We ran r²SCAN on an O atom (bonded to 2 In and 2 Zn; 2.77 Å from the defect) at an O vacancy holding one H (charge -1; as H on metal; the missing O was bonded to 2 In, 1 Ga and 1 Zn; nearest metals Zn at 1.8 Å, In at 1.8 Å, Ga at 1.9 Å, In at 2.7 Å and Ga at 3.3 Å) in amorphous InGaZnO₄ generated with a cooling rate of 270 K/ps (remark: not checked against measurements; a learned potential made the glass; it may ionize in a larger cell; metals trap two of the electrons, and in HSE06 such forms are almost never as stable as charge +1; includes a lasting rearrangement of the glass; without the cell's charged background, about 0.2 eV higher per unit of positive charge; with the core hole its sign may differ) and found that its ΔEB(O 1s, initial state) with respect to the pristine-film O average is 0.17 eV and its defect-induced initial-state shift in the O 1s binding energy of the same atom is 0.03 eV.